Relaxed structures from a DFT study of O on Sb's site at the Sb core of the 30° Shockley partial in AlSb (F-43m)

They can include metastable forms and reference structures, such as a clean host or a free molecule. Learned potentials proposed many of the starting structures, and made any amorphous part.

The defect in the dipole's cell (Al288OSb287, charge -2, net moment 1 μB), relaxed in r2SCAN:
576
Lattice="23.3494 -21.4254 1.0394 22.1577 21.4254 -0.9375 0 0 17.4789" pbc="T T T"
Sb 13.61 10.229 -0.408
Al 16.148 11.117 -0.266
Al 31.304 11.194 -0.304
Sb 18.713 6.668 -0.223
Sb 26.312 6.681 -0.176
Al 21.243 7.557 -0.178
Al 28.826 7.581 -0.229
Sb 21.229 10.233 -0.189
Sb 28.802 10.257 -0.226
Al 23.756 11.128 -0.177
Sb 16.185 13.803 -0.233
Al 26.296 14.703 -0.159
Al 26.377 4.005 -0.121
Sb 23.773 13.803 -0.132
Al 18.725 14.692 -0.149
Sb 18.797 17.371 -0.053
Sb 26.332 17.373 -0.074
Al 21.339 18.278 -0.021
Sb 13.984 -0.45 0.135
Al 16.474 0.423 0.053
Al 29.267 -3.118 0.246
Al 14.116 -3.105 0.282
Sb 34.466 -3.908 0.414
Al 34.446 -6.616 0.519
Al 11.654 -6.647 0.612
Sb 9.152 -7.569 0.68
Sb 11.623 -3.969 0.703
Al 6.687 -3.139 0.783
Al 37.029 -3.062 0.914
Sb 6.944 -0.483 1.028
Al 4.444 0.446 1.124
Sb 44.903 -0.466 1.188
Al 42.407 0.448 1.246
Sb 4.655 3.12 1.332
Sb 37.201 -0.4 1.375
Al 7.247 3.915 1.437
Sb 7.265 6.62 1.517
Al 37.579 4.092 1.625
Sb 12.232 2.79 1.75
Sb 37.617 6.756 1.668
Al 9.801 7.527 1.679
Al 12.344 11.16 1.749
Al 11.774 -0.004 1.81
Sb 35.072 3.267 1.816
Sb 14.838 6.543 1.842
Al 32.583 7.639 1.815
Sb 32.567 10.3 1.849
Al 14.807 3.808 1.907
Sb 30.092 6.69 1.945
Al 17.379 7.491 1.943
Sb 17.402 10.189 1.928
Sb 20.06 3.108 2.047
Al 30.153 4.012 2.005
Sb 22.525 6.675 2.011
Al 25.047 7.573 2.008
Sb 25.031 10.251 2.003
Al 19.939 11.099 1.992
Al 27.552 11.164 1.967
Sb 19.974 13.784 2.036
Sb 27.571 13.846 2.01
Sb 32.743 -0.448 2.118
Sb 27.647 3.111 2.066
Al 22.581 3.998 2.07
Al 22.506 14.686 2.06
Al 25.102 18.271 2.137
Sb 25.292 -0.46 2.21
Al 20.213 0.438 2.221
Al 27.803 0.437 2.175
Sb 22.57 17.365 2.154
Sb 17.714 -0.46 2.256
Sb 20.408 -18.296 2.403
Al 22.934 -17.397 2.367
Sb 22.998 -14.719 2.447
Al 22.989 -6.691 2.444
Sb 22.924 -4.017 2.366
Al 17.852 -3.13 2.387
Al 25.444 -3.132 2.372
Al 17.974 -13.799 2.513
Al 25.53 -13.834 2.458
Sb 25.551 -11.154 2.483
Sb 17.976 -11.129 2.54
Al 28.088 -10.275 2.531
Al 20.495 -10.247 2.486
Sb 20.469 -7.575 2.464
Sb 28.076 -7.593 2.496
Al 15.42 -6.676 2.549
Sb 15.35 -4.013 2.485
Sb 30.564 -4.012 2.474
Al 33.091 -3.075 2.529
Al 30.607 -6.692 2.575
Al 35.058 0.726 2.622
Sb 33.167 -11.194 2.677
Al 12.929 -10.248 2.686
Sb 12.918 -7.586 2.735
Sb 35.717 -7.562 2.735
O 10.259 -0.837 2.725
Al 10.346 -2.71 2.807
Al 7.933 -6.645 2.879
Al 38.267 -6.704 2.979
Sb 7.946 -3.954 2.957
Sb 38.328 -4.022 3.074
Al 8.651 0.069 3.085
Al 40.893 -3.143 3.179
Sb 3.116 -0.475 3.241
Al 0.623 0.452 3.304
Sb 41.156 -0.472 3.412
Al 38.659 0.405 3.515
Sb 8.592 2.845 3.56
Sb 38.803 3.109 3.759
Al 11.082 3.861 3.893
Sb 11.077 6.575 3.879
Al 36.361 7.639 3.873
Al 33.866 4.191 4.011
Sb 33.825 6.831 4.006
Al 13.602 7.516 4
Sb 13.611 10.222 3.954
Sb 16.191 3.054 4.129
Sb 18.695 6.643 4.14
Al 28.827 7.58 4.134
Sb 28.797 10.252 4.139
Al 16.145 11.119 4.099
Al 31.306 11.165 4.052
Sb 16.175 13.809 4.137
Sb 13.627 -0.498 4.201
Sb 31.422 3.115 4.177
Al 18.729 3.961 4.201
Al 26.374 3.999 4.244
Sb 26.314 6.675 4.189
Al 21.228 7.541 4.184
Sb 21.222 10.22 4.176
Al 23.749 11.12 4.189
Sb 23.771 13.797 4.233
Al 18.716 14.693 4.222
Al 26.295 14.7 4.21
Al 16.202 0.374 4.309
Al 31.516 0.417 4.326
Sb 23.862 3.106 4.263
Sb 18.781 17.373 4.326
Sb 26.338 17.372 4.302
Sb 21.512 -0.457 4.398
Sb 29.016 -0.459 4.404
Al 24.017 0.434 4.385
Al 21.322 18.278 4.352
Sb 24.185 -18.294 4.543
Al 21.642 -3.128 4.538
Al 19.151 -17.397 4.605
Al 26.734 -17.409 4.556
Sb 26.795 -14.728 4.641
Al 21.736 -13.825 4.639
Sb 24.259 -7.584 4.638
Sb 19.134 -4.017 4.573
Sb 26.729 -4.027 4.58
Al 29.253 -3.123 4.623
Sb 19.215 -14.717 4.681
Al 29.344 -13.86 4.711
Sb 29.368 -11.168 4.726
Sb 21.752 -11.147 4.668
Al 24.278 -10.261 4.663
Al 16.715 -10.239 4.734
Sb 16.69 -7.574 4.719
Al 19.202 -6.685 4.65
Al 26.789 -6.704 4.665
Al 14.055 -3.09 4.658
Sb 14.203 -11.129 4.843
Al 31.905 -10.267 4.838
Sb 31.918 -7.566 4.783
Sb 34.485 -3.908 4.779
Al 11.607 -6.629 4.878
Al 34.453 -6.618 4.885
Sb 11.545 -3.936 4.891
Sb 9.13 -7.595 5.042
Al 6.698 -3.14 5.197
Al 35.114 0.725 5.238
Al 37.069 -3.097 5.263
Sb 7.039 -0.482 5.253
Al 4.502 0.431 5.361
Sb 44.848 -0.464 5.569
Al 42.346 0.447 5.647
Sb 37.429 -0.468 5.725
Sb 4.669 3.103 5.679
Al 7.263 3.884 5.72
Sb 7.273 6.6 5.83
Al 37.603 4.096 5.963
Sb 37.623 6.759 6.035
Al 9.805 7.507 6.035
Sb 35.113 3.243 6.139
Al 12.344 11.154 6.114
Sb 12.402 3.018 6.159
Sb 14.895 6.647 6.219
Al 32.576 7.649 6.218
Sb 32.562 10.306 6.23
Al 14.922 3.956 6.295
Al 30.142 4.016 6.343
Sb 30.085 6.693 6.313
Al 17.427 7.545 6.314
Sb 17.426 10.228 6.294
Al 27.527 11.117 6.337
Sb 20.045 3.1 6.405
Sb 27.638 3.111 6.435
Al 22.57 3.985 6.433
Sb 22.512 6.661 6.375
Al 25.035 7.551 6.372
Sb 25.008 10.225 6.371
Al 19.959 11.118 6.359
Sb 19.987 13.798 6.4
Sb 27.521 13.785 6.385
Al 22.517 14.697 6.426
Sb 17.642 -0.458 6.498
Sb 32.955 -0.389 6.471
Al 12.629 0.346 6.545
Al 20.164 0.426 6.526
Sb 22.577 17.374 6.518
Al 25.104 18.289 6.502
Sb 25.263 -0.464 6.596
Al 27.762 0.436 6.574
Al 22.923 -17.396 6.737
Sb 22.917 -4.018 6.739
Al 17.84 -3.119 6.737
Al 25.436 -3.134 6.744
Sb 20.393 -18.296 6.776
Sb 22.993 -14.718 6.816
Al 25.526 -13.829 6.822
Sb 25.552 -11.148 6.85
Sb 20.465 -7.574 6.839
Al 22.985 -6.691 6.816
Sb 15.346 -4.025 6.819
Sb 30.589 -3.99 6.838
Al 17.977 -13.795 6.879
Sb 17.974 -11.126 6.912
Al 28.09 -10.267 6.896
Al 20.493 -10.245 6.858
Sb 28.085 -7.583 6.863
Al 15.409 -6.688 6.9
Al 30.619 -6.677 6.94
Al 33.121 -3.04 6.886
Sb 33.17 -11.209 7.04
Al 12.923 -10.24 7.025
Sb 12.898 -7.576 7.023
Sb 35.714 -7.566 7.105
Al 10.389 -3.221 7.204
Al 7.873 -6.742 7.256
Al 38.261 -6.703 7.358
Sb 7.882 -4.093 7.351
Sb 38.311 -4.018 7.47
Sb 3.171 -0.455 7.539
Al 40.873 -3.133 7.559
Sb 10.435 -0.631 7.642
Al 0.667 0.448 7.625
Al 8.06 0.429 7.583
Sb 41.067 -0.454 7.828
Al 38.56 0.484 7.971
Sb 8.481 3.073 7.972
Sb 38.784 3.163 8.144
Al 36.356 7.642 8.239
Al 11.075 3.883 8.284
Sb 11.071 6.596 8.262
Sb 13.613 10.239 8.327
Al 33.864 4.069 8.354
Sb 33.849 6.742 8.364
Al 13.602 7.539 8.377
Al 31.293 11.159 8.43
Sb 16.259 3.097 8.512
Sb 31.387 3.141 8.536
Sb 18.722 6.674 8.514
Al 28.818 7.561 8.508
Sb 21.229 10.234 8.549
Sb 28.789 10.232 8.511
Al 16.154 11.125 8.469
Sb 16.187 13.81 8.503
Al 31.601 0.476 8.616
Sb 23.854 3.101 8.632
Al 18.776 3.997 8.579
Al 26.369 3.995 8.614
Sb 26.302 6.668 8.56
Al 21.249 7.557 8.557
Al 23.754 11.125 8.561
Sb 23.763 13.8 8.606
Al 18.728 14.697 8.587
Al 26.282 14.7 8.582
Sb 14.035 -0.475 8.747
Sb 21.449 -0.455 8.747
Sb 29.091 -0.449 8.74
Al 16.503 0.426 8.737
Sb 18.797 17.376 8.685
Sb 26.322 17.372 8.671
Al 21.339 18.283 8.719
Al 23.966 0.427 8.751
Sb 24.193 -18.297 8.899
Al 26.739 -17.407 8.907
Sb 19.114 -4.009 8.935
Sb 26.737 -4.018 8.946
Al 21.626 -3.124 8.905
Al 19.149 -17.389 8.98
Sb 26.799 -14.727 8.996
Al 29.353 -13.878 9.048
Al 21.735 -13.822 9.009
Sb 21.753 -11.144 9.038
Al 24.28 -10.258 9.031
Sb 24.263 -7.58 9.007
Al 19.183 -6.681 9.017
Al 26.793 -6.696 9.031
Al 14.108 -3.142 9.019
Al 29.265 -3.118 8.985
Sb 19.212 -14.71 9.053
Sb 29.372 -11.18 9.081
Al 16.702 -10.24 9.105
Sb 16.669 -7.572 9.087
Sb 31.916 -7.569 9.15
Sb 14.179 -11.111 9.21
Al 31.906 -10.271 9.198
Sb 34.468 -3.908 9.152
Al 11.68 -6.802 9.277
Al 34.448 -6.617 9.255
Sb 11.676 -4.18 9.303
Sb 9.14 -7.617 9.413
Al 6.675 -3.129 9.553
Al 37.032 -3.062 9.652
Sb 6.764 -0.447 9.747
Al 4.306 0.464 9.803
Sb 44.918 -0.462 9.914
Al 42.418 0.447 9.978
Sb 37.208 -0.4 10.117
Sb 4.623 3.132 10.064
Al 7.196 3.993 10.137
Sb 7.247 6.679 10.228
Al 37.577 4.103 10.367
Sb 37.61 6.77 10.414
Al 9.801 7.536 10.412
Sb 12.432 3.058 10.534
Al 12.347 11.169 10.487
Sb 35.071 3.271 10.557
Sb 14.908 6.672 10.588
Al 32.581 7.634 10.556
Sb 32.567 10.292 10.589
Al 14.954 3.987 10.662
Al 30.149 4.008 10.745
Sb 30.089 6.685 10.685
Al 17.44 7.562 10.686
Al 25.042 7.558 10.747
Sb 17.431 10.243 10.668
Sb 25.014 10.232 10.742
Al 19.964 11.129 10.732
Al 27.532 11.124 10.705
Sb 27.53 13.792 10.748
Sb 20.067 3.111 10.787
Sb 27.641 3.108 10.805
Al 22.585 3.995 10.809
Sb 22.522 6.67 10.75
Sb 19.985 13.807 10.776
Al 22.515 14.701 10.802
Sb 10.376 -0.646 10.905
Sb 25.275 -0.46 10.941
Sb 32.745 -0.446 10.857
Al 12.764 0.412 10.919
Al 20.223 0.439 10.947
Al 27.791 0.434 10.911
Sb 22.573 17.377 10.897
Al 25.102 18.287 10.88
Sb 17.725 -0.451 10.974
Sb 20.407 -18.296 11.137
Al 22.932 -17.396 11.097
Sb 22.916 -4.014 11.101
Al 17.862 -3.121 11.127
Al 25.438 -3.132 11.109
Sb 22.999 -14.718 11.18
Al 25.532 -13.832 11.186
Sb 25.552 -11.152 11.216
Al 20.49 -10.244 11.225
Sb 20.461 -7.571 11.201
Sb 28.077 -7.593 11.228
Al 22.983 -6.689 11.182
Sb 15.363 -4.021 11.215
Sb 30.565 -4.012 11.211
Al 17.971 -13.795 11.253
Sb 17.97 -11.126 11.28
Al 28.089 -10.276 11.254
Al 15.413 -6.688 11.287
Al 30.609 -6.692 11.309
Al 33.092 -3.074 11.268
Sb 33.171 -11.186 11.412
Al 12.931 -10.255 11.436
Al 35.062 0.728 11.361
Sb 12.912 -7.598 11.483
Sb 35.721 -7.555 11.473
Al 10.405 -3.211 11.457
Al 7.883 -6.734 11.614
Al 38.271 -6.699 11.718
Sb 7.9 -4.08 11.69
Sb 38.332 -4.018 11.813
Al 40.898 -3.139 11.919
Al 8.193 0.437 11.892
Sb 3.103 -0.457 11.999
Al 0.612 0.452 12.053
Sb 41.174 -0.468 12.155
Al 38.672 0.407 12.255
Sb 8.497 3.09 12.319
Sb 38.807 3.112 12.496
Sb 11.076 6.616 12.629
Al 36.357 7.655 12.625
Al 11.082 3.907 12.655
Al 13.608 7.549 12.748
Sb 13.615 10.249 12.698
Al 33.865 4.193 12.753
Sb 33.824 6.835 12.751
Al 16.154 11.137 12.843
Al 31.311 11.161 12.796
Sb 16.255 3.11 12.888
Sb 31.421 3.116 12.918
Sb 18.723 6.676 12.886
Sb 26.314 6.675 12.931
Al 21.251 7.56 12.929
Al 28.828 7.578 12.876
Sb 21.234 10.238 12.919
Sb 28.8 10.249 12.88
Al 23.759 11.13 12.932
Sb 16.181 13.823 12.879
Al 26.299 14.706 12.95
Sb 23.862 3.107 13.007
Al 18.78 3.998 12.954
Al 26.374 3.999 12.986
Sb 23.776 13.807 12.975
Al 18.723 14.703 12.965
Sb 26.355 17.381 13.037
Sb 21.508 -0.453 13.141
Sb 29.012 -0.459 13.139
Al 16.432 0.441 13.142
Al 24.015 0.434 13.125
Al 31.514 0.417 13.063
Sb 18.786 17.381 13.069
Al 21.328 18.285 13.097
Sb 13.935 -0.466 13.184
Sb 24.169 -18.292 13.279
Al 19.156 -17.397 13.343
Al 26.708 -17.392 13.288
Sb 19.136 -4.014 13.315
Sb 26.727 -4.03 13.317
Al 21.645 -3.125 13.28
Sb 19.218 -14.716 13.419
Sb 26.787 -14.713 13.377
Al 21.741 -13.826 13.377
Al 29.329 -13.828 13.439
Sb 21.753 -11.148 13.405
Al 24.281 -10.262 13.4
Sb 24.259 -7.585 13.375
Al 19.198 -6.685 13.392
Al 26.791 -6.708 13.402
Al 14.096 -3.129 13.399
Al 29.251 -3.124 13.36
Sb 29.364 -11.144 13.46
Al 16.711 -10.237 13.478
Sb 16.684 -7.571 13.464
Sb 31.92 -7.559 13.52
Sb 34.487 -3.905 13.518
Sb 14.193 -11.108 13.611
Al 31.907 -10.258 13.573
Al 34.455 -6.614 13.624
Al 11.638 -6.654 13.67
Sb 11.595 -3.978 13.71
Sb 9.145 -7.602 13.778
Al 6.723 -3.141 13.914
Al 37.072 -3.095 14.002
Al 35.117 0.724 13.977
Sb 6.942 -0.467 14.081
Al 4.443 0.45 14.166
Sb 44.868 -0.459 14.336
Al 42.361 0.446 14.399
Sb 4.632 3.129 14.418
Sb 37.434 -0.466 14.461
Al 7.185 4.011 14.476
Sb 7.247 6.691 14.588
Al 37.606 4.094 14.701
Sb 37.626 6.757 14.775
Al 9.799 7.541 14.781
Sb 12.404 3.061 14.91
Sb 35.115 3.243 14.878
Al 12.346 11.165 14.862
Al 14.932 3.98 15.035
Sb 14.901 6.667 14.961
Al 32.579 7.657 14.963
Sb 17.43 10.239 15.036
Sb 32.565 10.317 14.981
Al 30.143 4.021 15.085
Sb 22.523 6.672 15.122
Sb 30.088 6.699 15.057
Al 17.434 7.558 15.055
Al 25.045 7.563 15.116
Sb 25.021 10.238 15.113
Al 19.964 11.126 15.101
Al 27.541 11.136 15.076
Sb 19.992 13.805 15.143
Sb 27.546 13.808 15.121
Sb 32.955 -0.388 15.208
Sb 20.062 3.109 15.163
Sb 27.64 3.113 15.177
Al 22.584 3.995 15.182
Al 22.523 14.703 15.169
Al 25.119 18.294 15.239
Sb 17.719 -0.457 15.335
Sb 25.264 -0.464 15.336
Al 20.222 0.437 15.309
Al 27.763 0.437 15.313
Sb 22.588 17.38 15.258
Al 12.707 0.419 15.386
Sb 20.396 -18.295 15.518
Al 22.925 -17.396 15.482
Sb 22.92 -4.018 15.479
Al 17.862 -3.124 15.492
Al 25.44 -3.135 15.483
Sb 22.996 -14.718 15.558
Al 17.981 -13.795 15.618
Al 25.529 -13.828 15.569
Sb 25.554 -11.148 15.592
Al 28.092 -10.27 15.645
Al 20.497 -10.247 15.596
Sb 20.468 -7.575 15.576
Sb 28.086 -7.584 15.606
Al 22.988 -6.692 15.555
Sb 15.364 -4.025 15.58
Sb 30.588 -3.99 15.576
Al 33.121 -3.04 15.625
Sb 17.977 -11.126 15.651
Al 15.415 -6.686 15.656
Al 30.619 -6.676 15.68
Sb 33.169 -11.184 15.783
Al 12.919 -10.204 15.806
Sb 35.716 -7.558 15.849
Sb 12.89 -7.528 15.85
Al 7.903 -6.712 15.983
Al 10.428 -3.094 15.999
Al 38.263 -6.699 16.102
Sb 7.935 -4.054 16.071
Sb 38.312 -4.014 16.212
Al 40.874 -3.133 16.302
Al 8.132 0.459 16.322
Sb 3.201 -0.453 16.361
Al 0.688 0.447 16.41
Sb 10.549 -0.499 16.631
Sb 41.066 -0.454 16.57
Al 38.56 0.481 16.71
Sb 8.444 3.114 16.665
Sb 38.788 3.158 16.882
Al 11.026 3.894 17.029
Sb 11.058 6.605 16.996
Al 36.36 7.636 16.979
Al 33.866 4.069 17.094
Sb 33.851 6.741 17.105
Al 13.59 7.525 17.123
Sb 16.238 3.084 17.252
Sb 31.389 3.141 17.276
Al 18.759 3.993 17.326
Al 31.602 0.476 17.354
Sb 23.864 3.107 17.378
Sb 21.481 -0.455 17.52
Sb 29.093 -0.449 17.479
Al 23.99 0.432 17.505
Sb 24.194 -18.296 17.65
Al 19.152 -17.391 17.722
Al 26.739 -17.406 17.665
Sb 24.266 -7.582 17.746
Sb 19.128 -4.017 17.686
Sb 26.739 -4.019 17.687
Al 21.637 -3.127 17.651
Sb 19.215 -14.712 17.792
Sb 26.798 -14.726 17.751
Al 29.35 -13.873 17.834
Al 21.738 -13.823 17.751
Sb 29.369 -11.177 17.843
Sb 21.757 -11.145 17.777
Al 24.283 -10.259 17.774
Al 16.709 -10.242 17.847
Sb 16.679 -7.574 17.835
Al 19.194 -6.687 17.76
Al 26.796 -6.697 17.773
Al 31.903 -10.265 17.948
Sb 31.913 -7.565 17.893
Sb 14.189 -11.119 17.957
